Computed values

compound & symmetry & system & functional & remark & result \\
\hline
monoclinic CuMgInTe$_{3}$ & Cm & Zn substitutional on Cu (Zn$_\text{Cu}$), in the growth that favours it most & r2SCAN+rVV10 with HSE06 band edges & - & E$_{f}$(q = +1, E$_{F}$ = E$_{VBM}$) -0.45 eV; E$_{f}$(q = 0, E$_{F}$ = E$_{VBM}$) 0.96 eV; E$_{f}$(q = -1, E$_{F}$ = E$_{VBM}$) 2.54 eV \\
CdZnS2 & P-4m2 & Ni on Zn's site & r2SCAN with HSE06 band edges & - & number of unpaired electrons in the +1 charge state 3; number of unpaired electrons in the 0 charge state 2; number of unpaired electrons in the -1 charge state 1 \\
NaSi & C2/c & Na vacancy, site 8f at 0.13 0.09 0.46 & r2SCAN with HSE06 band edges & - & (0/-) thermodynamic transition level above the valence band edge 0.05 eV; (0/-) thermodynamic transition level below the conduction band edge 1.63 eV \\
spinel Y2MgS4 & Fd-3m & Zr on Y's site & r2SCAN with HSE06 band edges & further charges may be stable & number of unpaired electrons in the +1 charge state 0.00; number of unpaired electrons in the 0 charge state 1 \\
tetragonal BaGa$_{4}$ & I4/mmm & (001) facet, terminated by a half layer of Ba, with Ga beneath & r2SCAN & - & work function Φ 2.15 eV \\
TmMnGe & P-62m & (10-10) surface, ending in Mn over TmMnGe & r2SCAN & - & work function Φ 3.65 eV \\
Eu1 F12 Sb2 & C2 & - & r2SCAN+rVV10 & - & electron affinity (EA) of a single layer 5.31 eV; single-layer total magnetization 7 μB per formula unit; monolayer thickness between outermost atomic centers 7.21 Å; interlayer spacing in the crystal 9.52 Å; minimum interatomic separation between neighbouring layers 2.78 Å \\
Al6C3N2 & R-3m & C on Al's site, site 6c at 0 0 0.19, in the growth that favours it most & r2SCAN with HSE06 band edges & further charges may be stable & defect formation enthalpy with the Fermi energy at midgap 2.26 eV \\
orthorhombic La$_{3}$CuO$_{2}$S$_{3}$ & Pnma & La-on-Cu antisite (La$_\text{Cu}$) & r2SCAN with HSE06 band edges & further charges may be stable & number of unpaired electrons in the +2 charge state 0.00; number of unpaired electrons in the +1 charge state 1 \\
Bi2O2Se & C2/c & O on Se's site & HSE06 & - & (2+/0) thermodynamic transition level above the valence band edge 0.80 eV; (2+/0) thermodynamic transition level below the conduction band edge 0.81 eV \\
Cu3Au-type ScIr$_{3}$ & - & - & r2SCAN & - & distance between the nearest scandium and iridium atoms 2.77 Å \\
tetragonal ZnBeGe$_{2}$N$_{4}$ & I-4 & vacancy on the Ge sublattice (V$_\text{Ge}$), site 2d at 0 0.5 0.75 & r2SCAN with HSE06 band edges & further charges may be stable & number of unpaired electrons in the +4 charge state 0.00; number of unpaired electrons in the +3 charge state 1; number of unpaired electrons in the +2 charge state 0.00; number of unpaired electrons in the +1 charge state 1; number of unpaired electrons in the 0 charge state 0.00; number of unpaired electrons in the -1 charge state 3 \\